Computed values

formula & space group & method & heat of formation [eV per atom] & experimental value \\
\hline
MgAuIn & P-62m & DFT (r2SCAN) & -0.4 & - \\
Ta$_{5}$Os$_{2}$Cu & I4/mmm & DFT (PBE) & -0.2 & - \\
Ba$_{2}$FeO$_{3}$ & P1 & r²SCAN+U & -2.3 & - \\
KHgCl3 & P4/mmm & r²SCAN+rVV10 & -1.4 & KHgCl3 (phase not stated): formation enthalpy -671.1 kJ/mol, or -1.391 eV/atom \\